Computed values

trigonal barium zinc niobate in P-3m1, free carriers (electrons) | r2SCAN with spin–orbit coupling | thermopower at 600 K for a doping level of 1e+18 cm⁻³: -711 μV/K | thermopower at 600 K for a doping level of 1e+19 cm⁻³: -514 μV/K | thermopower at 600 K for a doping level of 1e+20 cm⁻³: -327 μV/K | thermopower at 600 K for a doping level of 1e+21 cm⁻³: -168 μV/K
tetragonal Be5Te3Se2 in I-4m2, p-type transport | HSE06 with spin–orbit coupling | thermopower at 600 K for a doping level of 1e+18 cm⁻³: 507 μV/K | thermopower at 600 K for a doping level of 1e+19 cm⁻³: 316 μV/K | thermopower at 600 K for a doping level of 1e+20 cm⁻³: 163 μV/K | thermopower at 600 K for a doping level of 1e+21 cm⁻³: 63 μV/K
SmRh3C in Pm-3m, electrons | r2SCAN with spin–orbit coupling (remark: The undoped crystal's own electrons and holes change the coefficient by 10 μV/K or more up to 10²¹ per cm³ at 300 K, up to 10²¹ at 600 K and up to 10²¹ at 900 K, and the second set's often at heavier doping and lower temperature too. Those values hang on the overlap, and on giving electrons and holes the same relaxation time. r2SCAN can close a real gap. In the DFT code and without spin-orbit coupling, HSE06 gives these bands no gap) | thermopower at 600 K for a doping level of 1e+18 cm⁻³: -12 μV/K | thermopower at 600 K for a doping level of 1e+19 cm⁻³: -13 μV/K | thermopower at 600 K for a doping level of 1e+20 cm⁻³: -13 μV/K | thermopower at 600 K for a doping level of 1e+21 cm⁻³: -16 μV/K
triclinic C3H10CaCl2N2O4 in P-1, p-type transport | r2SCAN with spin–orbit coupling (remark: The holes are so heavy that they may hop rather than move in bands, which the calculation assumes) | thermopower at 600 K for a doping level of 1e+18 cm⁻³: 784 μV/K | thermopower at 600 K for a doping level of 1e+19 cm⁻³: 586 μV/K | thermopower at 600 K for a doping level of 1e+20 cm⁻³: 387 μV/K | thermopower at 600 K for a doping level of 1e+21 cm⁻³: 188 μV/K
tetragonal magnesium cadmium zinc sulfide (MgCdZn2S4) in I-42m, p-type transport | HSE06 with spin–orbit coupling | thermopower at 600 K for a doping level of 1e+18 cm⁻³: 708 μV/K | thermopower at 600 K for a doping level of 1e+19 cm⁻³: 510 μV/K | thermopower at 600 K for a doping level of 1e+20 cm⁻³: 316 μV/K | thermopower at 600 K for a doping level of 1e+21 cm⁻³: 144 μV/K
monoclinic Sr3Si2P4 in C2/c, p-type transport | r2SCAN with spin–orbit coupling (remark: The undoped crystal's own electrons and holes change the coefficient by 10 μV/K or more up to 10¹⁸ per cm³ at 900 K, and the second set's often at heavier doping and lower temperature too. Those values hang on the gap, and on giving electrons and holes the same relaxation time. r2SCAN usually makes a gap too narrow. HSE06 gives these bands a gap of 1.56 eV) | thermopower at 600 K for a doping level of 1e+18 cm⁻³: 680 μV/K | thermopower at 600 K for a doping level of 1e+19 cm⁻³: 482 μV/K | thermopower at 600 K for a doping level of 1e+20 cm⁻³: 285 μV/K | thermopower at 600 K for a doping level of 1e+21 cm⁻³: 101 μV/K
hexagonal strontium niobium oxide (Sr4Nb2O9) in P63/m, free carriers (electrons) | HSE06 with spin–orbit coupling | thermopower at 600 K for a doping level of 1e+18 cm⁻³: -703 μV/K | thermopower at 600 K for a doping level of 1e+19 cm⁻³: -505 μV/K | thermopower at 600 K for a doping level of 1e+20 cm⁻³: -311 μV/K | thermopower at 600 K for a doping level of 1e+21 cm⁻³: -135 μV/K
orthorhombic cesium mercury selenide (Cs2HgSe2) in Pbam, p-type transport | HSE06 with spin–orbit coupling | thermopower at 600 K for a doping level of 1e+18 cm⁻³: 746 μV/K | thermopower at 600 K for a doping level of 1e+19 cm⁻³: 547 μV/K | thermopower at 600 K for a doping level of 1e+20 cm⁻³: 350 μV/K | thermopower at 600 K for a doping level of 1e+21 cm⁻³: 162 μV/K
hexagonal potassium diselenide in P-62m, p-type transport | r2SCAN with spin–orbit coupling (remark: The undoped crystal's own electrons and holes change the coefficient by 10 μV/K or more up to 10¹⁹ per cm³ at 900 K, and the second set's often at heavier doping and lower temperature too. Those values, of which some even have their sign reversed, hang on the gap, and on giving electrons and holes the same relaxation time. r2SCAN usually makes a gap too narrow. HSE06 gives these bands a gap of 1.54 eV) | thermopower at 600 K for a doping level of 1e+18 cm⁻³: 665 μV/K | thermopower at 600 K for a doping level of 1e+19 cm⁻³: 470 μV/K | thermopower at 600 K for a doping level of 1e+20 cm⁻³: 278 μV/K | thermopower at 600 K for a doping level of 1e+21 cm⁻³: 124 μV/K
Zr2Pd2AlSb in I-42d, holes | r2SCAN with spin–orbit coupling (remark: The undoped crystal's own electrons and holes change the coefficient by 10 μV/K or more up to 10¹⁹ per cm³ at 600 K and up to 10²⁰ at 900 K, and the second set's often at heavier doping and lower temperature too. Those values, of which some even have their sign reversed, hang on the gap, and on giving electrons and holes the same relaxation time. HSE06 gives these bands a gap of 0.79 eV) | thermopower at 600 K for a doping level of 1e+18 cm⁻³: 258 μV/K | thermopower at 600 K for a doping level of 1e+19 cm⁻³: 563 μV/K | thermopower at 600 K for a doping level of 1e+20 cm⁻³: 375 μV/K | thermopower at 600 K for a doping level of 1e+21 cm⁻³: 179 μV/K
rhombohedral yttrium silver telluride (YAg3Te3) in R-3, free carriers (electrons) | r2SCAN with spin–orbit coupling (remark: The undoped crystal's own electrons and holes change the coefficient by 10 μV/K or more up to 10¹⁸ per cm³ at 900 K, and the second set's often at heavier doping and lower temperature too. Those values hang on the gap, and on giving electrons and holes the same relaxation time. r2SCAN usually makes a gap too narrow. HSE06 gives these bands a gap of 1.48 eV) | thermopower at 600 K for a doping level of 1e+18 cm⁻³: -663 μV/K | thermopower at 600 K for a doping level of 1e+19 cm⁻³: -466 μV/K | thermopower at 600 K for a doping level of 1e+20 cm⁻³: -282 μV/K | thermopower at 600 K for a doping level of 1e+21 cm⁻³: -120 μV/K
monoclinic K3VO3S in P21/m, free carriers (electrons) | r2SCAN with spin–orbit coupling (remark: The electrons are so heavy that they may hop rather than move in bands, which the calculation assumes) | thermopower at 600 K for a doping level of 1e+18 cm⁻³: -807 μV/K | thermopower at 600 K for a doping level of 1e+19 cm⁻³: -609 μV/K | thermopower at 600 K for a doping level of 1e+20 cm⁻³: -410 μV/K | thermopower at 600 K for a doping level of 1e+21 cm⁻³: -211 μV/K
trigonal calcium cadmium phosphide (CaCd2P2) in P-3m1, free carriers (electrons) | HSE06 with spin–orbit coupling | thermopower at 600 K for a doping level of 1e+18 cm⁻³: -371 μV/K | thermopower at 600 K for a doping level of 1e+19 cm⁻³: -205 μV/K | thermopower at 600 K for a doping level of 1e+20 cm⁻³: -158 μV/K | thermopower at 600 K for a doping level of 1e+21 cm⁻³: -85 μV/K
orthorhombic tantalum platinum telluride (TaPtTe5) in Cmcm, p-type transport | r2SCAN with spin–orbit coupling (remark: The undoped crystal's own electrons and holes change the coefficient by 10 μV/K or more up to 10²¹ per cm³ at 300 K, up to 10²¹ at 600 K and up to 10²¹ at 900 K, and the second set's often at heavier doping and lower temperature too. Those values, of which some even have their sign reversed, hang on the overlap, and on giving electrons and holes the same relaxation time. r2SCAN can close a real gap) | thermopower at 600 K for a doping level of 1e+18 cm⁻³: 7 μV/K | thermopower at 600 K for a doping level of 1e+19 cm⁻³: 7 μV/K | thermopower at 600 K for a doping level of 1e+20 cm⁻³: 7 μV/K | thermopower at 600 K for a doping level of 1e+21 cm⁻³: -1 μV/K
triclinic ZnGaAlTeSe3 in P1, p-type transport | HSE06 with spin–orbit coupling | thermopower at 600 K for a doping level of 1e+18 cm⁻³: 588 μV/K | thermopower at 600 K for a doping level of 1e+19 cm⁻³: 393 μV/K | thermopower at 600 K for a doping level of 1e+20 cm⁻³: 219 μV/K | thermopower at 600 K for a doping level of 1e+21 cm⁻³: 101 μV/K
κ-aluminum oxide, p-type transport | HSE06 with spin–orbit coupling (remark: The holes are so heavy that they may hop rather than move in bands, which the calculation assumes) | thermopower at 600 K for a doping level of 1e+18 cm⁻³: 834 μV/K | thermopower at 600 K for a doping level of 1e+19 cm⁻³: 636 μV/K | thermopower at 600 K for a doping level of 1e+20 cm⁻³: 437 μV/K | thermopower at 600 K for a doping level of 1e+21 cm⁻³: 238 μV/K